First-principles data

formula  method  remark  adsorption energy relative to the free atom (negative = bound) [eV]
Ni_1 on Cu(110)  RPBE  the same calculation in r2SCAN+rVV10 missed its lab check on metal adatoms  -3.278